DFT results

## hexagonal MgMoN2 (P63/mmc), Sr-for-Mo substitution (SrMo), sublattice concentration 1/8
HSE12s results
remark: doubtful
net spin magnetization integrated over the cell: 2.222 μ_B
maximum site-projected spin moment: 0.599 μ_B

## CuSO4, neutral Cu vacancy in a sheet, 24-atom cell
TM results
net spin magnetization integrated over the cell: 1 μ_B
maximum site-projected spin moment: 0.607 μ_B

## orthorhombic InGa3AlN5 (Imm2), neutral Al vacancy (VAl), supercell of 50 atoms
DFT-PBEsol results
net spin magnetization integrated over the cell: 3 μ_B
maximum site-projected spin moment: 0.496 μ_B

## monoclinic Mg2SnGeN4 (Pc), neutral Ge vacancy (VGe), supercell of 32 atoms
DFT-PBEsol results
remark: doubtful: the moment doesn't fit the electron count, so bands are partly filled on this k-mesh
net spin magnetization integrated over the cell: 2.851 μ_B
maximum site-projected spin moment: 0.517 μ_B

## trigonal KPtO6I (P312), F-for-O substitution (FO), sublattice concentration 1/18
r²SCAN+D3(BJ)-ATM results
net spin magnetization integrated over the cell: 1 μ_B
maximum site-projected spin moment: 0.215 μ_B

## cubic Li2O (Fm-3m), Ni-for-Li substitution (NiLi), sublattice concentration 1/32
DFT-PBEsol results
net spin magnetization integrated over the cell: 1 μ_B
maximum site-projected spin moment: 0.855 μ_B

## MgCdI4 (R-3m), In substituting for Cd, 1 in 4
r²SCAN+rVV10 results
remark: doubtful: the moment doesn't fit the electron count, so bands are partly filled on this k-mesh
net spin magnetization integrated over the cell: 0.571 μ_B
maximum site-projected spin moment: 0.186 μ_B

## hexagonal β-CuCNS, Si-for-N substitution (SiN), sublattice concentration 1/8
DFT-PBEsol results
remark: doubtful: the moment doesn't fit the electron count, so bands are partly filled on this k-mesh
net spin magnetization integrated over the cell: 0.645 μ_B
maximum site-projected spin moment: 0.064 μ_B

## monoclinic Cd4HgS3Se2 (Cm), Cu-for-Cd substitution (CuCd) (next to 4 Se), sublattice concentration 1/12
r²SCAN0 results
remark: doubtful
net spin magnetization integrated over the cell: 0.000 μ_B
maximum site-projected spin moment: 0.000 μ_B

## orthorhombic TiVO4 (Pca21), Fe-for-vanadium substitution (Fe_V), sublattice concentration 1/8
DFT-r2SCAN results
net spin magnetization integrated over the cell: 11 μ_B
maximum site-projected spin moment: 3.989 μ_B

## alpha′-Ga2S3 (Cc), Hf-for-Ga substitution (HfGa) (site 2 of 2), sublattice concentration 1/12
WC results
net spin magnetization integrated over the cell: 0.908 μ_B
maximum site-projected spin moment: 0.288 μ_B

## Cr5Te6Se2 (C2/m), Co substituting for Cr (next to 1 Cr, 1 Se and 5 Te), 1 in 10
DFT-HSE06 results
net spin magnetization integrated over the cell: 25.89 μ_B
maximum site-projected spin moment: 3.429 μ_B

## monoclinic ScGaO3 (C2/c), P-for-O substitution (PO) (next to 1 Ga and 2 Sc), sublattice concentration 1/24
DFT-r2SCAN results
net spin magnetization integrated over the cell: 1 μ_B
maximum site-projected spin moment: 0.396 μ_B

## trigonal Mo3SnS7Te (P3m1), Cr-for-Mo substitution (CrMo) (site 1 of 3), sublattice concentration 1/9
N12-SX results
net spin magnetization integrated over the cell: 0.099 μ_B
maximum site-projected spin moment: 1.853 μ_B

## monoclinic CsHgFCl2 (P21/m), S-for-F substitution (SF), sublattice concentration 1/6
r²SCAN+D4 results
net spin magnetization integrated over the cell: 1 μ_B
maximum site-projected spin moment: 0.549 μ_B

## tetragonal CsCdCl2Br (P4/mmm), S-for-Cl substitution (SCl), sublattice concentration 1/12
WC results
net spin magnetization integrated over the cell: 1 μ_B
maximum site-projected spin moment: 0.791 μ_B